{"compound": "CuMo6Te6", "space_group": "C2/m, monoclinic", "method": "r²SCAN+rVV10", "dNN(Cu–Te) [Å]": 2.63, "smallest molybdenum–molybdenum separation d_min [Å]": 2.63, "dNN(Mo–Te) [Å]": 2.80}
{"compound": "UPd2Ga", "space_group": "Pnma", "method": "r²SCAN", "dNN(Pd–Ga) [Å]": 2.55, "dNN(U–Ga) [Å]": 3.03}
{"compound": "C16H10AuN6NaS6", "space_group": "P21/c", "method": "r²SCAN+rVV10", "dNN(Na–N) [Å]": 2.43}
{"compound": "Ba2AgZn3", "space_group": "Cm, monoclinic", "method": "r²SCAN", "smallest zinc–zinc separation d_min [Å]": 2.73, "dNN(Ag–Zn) [Å]": 2.86, "dNN(Ba–Zn) [Å]": 3.33, "dNN(Ba–Ag) [Å]": 3.34}
{"compound": "ordered Cs0.25Rb0.25Na0.5Cl", "space_group": "P2/m, monoclinic", "method": "r²SCAN+rVV10", "dNN(Na–Cl) [Å]": 2.84, "dNN(Rb–Cl) [Å]": 3.26, "dNN(Cs–Cl) [Å]": 3.32}
{"compound": "LiEuO2", "space_group": "Pnma, orthorhombic", "method": "r²SCAN", "dNN(Li–O) [Å]": 1.89, "dNN(Eu–O) [Å]": 2.26}
{"compound": "Mg8Ga3Ge2", "space_group": "Cmmm, orthorhombic", "method": "r²SCAN", "dNN(Mg–Ge) [Å]": 2.73, "dNN(Mg–Ga) [Å]": 2.81}
{"compound": "LaPdSn3", "space_group": "Cmmm, orthorhombic", "method": "r²SCAN", "dNN(Pd–Sn) [Å]": 2.59, "dNN(La–Sn) [Å]": 3.46}
{"compound": "skutterudite LaCo4Sb12", "method": "r²SCAN", "dNN(Co–Sb) [Å]": 2.56, "dNN(La–Sb) [Å]": 3.42}
{"compound": "La2Co2Ga2N", "space_group": "C2/m, monoclinic", "method": "r²SCAN", "dNN(Co–N) [Å]": 1.82, "dNN(Co–Ga) [Å]": 2.38, "dNN(La–N) [Å]": 2.66}
{"compound": "W2Ni8Pt", "space_group": "C2/m, monoclinic", "method": "r²SCAN", "dNN(W–Ni) [Å]": 2.46, "smallest nickel–nickel separation d_min [Å]": 2.50, "dNN(Ni–Pt) [Å]": 2.55}
{"compound": "Ca4Mn3O10", "space_group": "Pbca", "method": "r²SCAN+U", "dNN(Mn–O) [Å]": 1.88, "dNN(Ca–O) [Å]": 2.28}
{"compound": "Mg3Cu3Ga8", "space_group": "Immm, orthorhombic", "method": "r²SCAN", "dNN(Cu–Ga) [Å]": 2.52, "smallest gallium–gallium separation d_min [Å]": 2.53, "dNN(Mg–Cu) [Å]": 2.79, "dNN(Mg–Ga) [Å]": 2.92}
{"compound": "Ca2IrO4", "space_group": "Pbca, orthorhombic", "method": "r²SCAN", "dNN(Ir–O) [Å]": 1.98, "dNN(Ca–O) [Å]": 2.27}
{"compound": "La3Cu8Zn", "space_group": "P3m1, trigonal", "method": "r²SCAN", "smallest copper–copper separation d_min [Å]": 2.51, "dNN(Cu–Zn) [Å]": 2.81, "dNN(La–Cu) [Å]": 2.92}
{"compound": "ZrIr4Zn2Ge", "space_group": "P4/mmm, tetragonal", "method": "r²SCAN", "dNN(Ir–Ge) [Å]": 2.60, "dNN(Ir–Zn) [Å]": 2.60, "dNN(Zr–Ir) [Å]": 2.77}